DFT results

When Hf1 In1 Mg1 Zr1 (space group Pmma, no. 51) (1 + 1 superlattice) is calculated with r²SCAN, the average distance d_avg from Hf to the 12 nearest atoms is 3.119 angstrom.

We ran r²SCAN on Ga2 Hf1 Sn4 Zr1 (space group Cmmm, no. 65) (1 + 1 superlattice) and found that its average distance d_avg from Hf to the 12 nearest atoms is 3.123 angstrom.

When Hf2 In1 Ti2 (space group Pmmn, no. 59) (2 + 2 superlattice) is calculated with r²SCAN, the average distance d_avg from Hf to the 12 nearest atoms is 3.082 angstrom.